First-principles data

According to PBEsol ΔSCF on r2SCAN+rVV10 geometries, an N atom (in C4H12NSi; bonded to H, C and Si, and to Ti of the surface) of the adsorbed product of the step SiH2(NHtBu)2 → SiH2(NHtBu)* + NHtBu* on bare (100) face of TiN (adsorbed at an areal density of 0.86/nm²) (remark: its lab check passed, but had no case like this; the program warned about the relaxation's electronic state; the product may have lower forms; the hole is probably overscreened in this small cell) has a core-level N 1s binding energy (from the Fermi level, calibrated to one measured line) of 399.73 eV and a core-level N 1s binding-energy shift (relative to the substrate's own line) of 2.30 eV.
According to PBEsol ΔSCF on r2SCAN+rVV10 geometries, an N atom (bonded to 2 C and Ti, and to Si of the surface; one of 3 alike) of intact adsorbed Ti(NMe2)4 on adsorbate-free β-Si₃N₄(0001) (adsorbed at an areal density of 0.67/nm²) (remark: its lab check passed, but had no case like this; the surface is metastable, as it has a lower form; at best metastable, as a reacted form is lower) has a core-level N 1s binding energy (from the vacuum level of the adsorbate-free surface, calibrated to one measured line) of 405.40 eV and a core-level N 1s binding-energy shift (relative to the substrate's own line) of 2.59 eV.
According to HSE06 ΔSCF on r2SCAN+rVV10 geometries, an N atom (bonded to 2 C and Hf; N-C 1.45 Å, N-Hf 2.07 Å; one of 2 alike) of intact adsorbed Hf(NMe2)4 on hydroxylated monoclinic (-111) HfO₂ with surface densities of 2.3 × 10¹⁴ cm⁻² terminal OH, 2.3 × 10¹⁴ cm⁻² bridging OH and 2.3 × 10¹⁴ cm⁻² H₂O (adsorbed at an areal density of 0.76/nm²) (remark: its lab check passed, but had no case like this; at best metastable, as a reacted form is lower; a bond of the surface opens) has a core-level N 1s binding energy (from the vacuum level of the adsorbate-free surface, calibrated to one measured line) of 402.21 eV.